Task: estimate the r2SCAN with HSE06 band edges result for a missing nitrogen atom in Ba2NH (R-3m, #166) (remark: further charges may be stable).
Answer: zero phonon line (hole capture at charge +1) 1.45 eV, relaxation energy (hole capture at charge +1) 0.31 eV, mean phonon energy (hole capture at charge +1) 61 meV, lower bound on the Huang Rhys factor (hole capture at charge +1) 5.1, classical barrier to nonradiative capture (hole capture at charge +1) 1.02 eV and emission peak if radiative (hole capture at charge +1) 1.13 eV